Simulation summary

1. ErNi₄As₂ (P4₂/mnm, No. 136): DFT (PBEsol) resistivity of a square wire of width 8 nm at 300 K 26.5 μΩ·cm